{"compound": "low-density amorphous structure of InGaZnO4 at 5.24 grams per cubic centimetre", "system": "O atom (bonded to 2 Ga and 1 Zn; 2.78 Å from the defect) at an O vacancy (charge 0; the missing O was bonded to 1 In, 1 Ga and 1 Zn; nearest metals Ga at 1.5 Å, In at 1.9 Å, Zn at 3.0 Å, Zn at 3.4 Å and Zn at 3.7 Å)", "method": "HSE06 on r2SCAN geometries", "remark": "such values missed their lab check; a learned potential made the glass", "¹⁷O C_Q [MHz]": 5.52}